Simulation summary

According to r2SCAN, static, by perturbation theory, KSbP₂S₆ (P1, triclinic) has a powder-averaged static d of 21.12 pm/V and a largest static d for like polarisations of 50.41 pm/V.

According to r2SCAN+rVV10, the (011) surface plane of BONH₂ (P-1, triclinic) has a surface energy of 0.20 J/m2.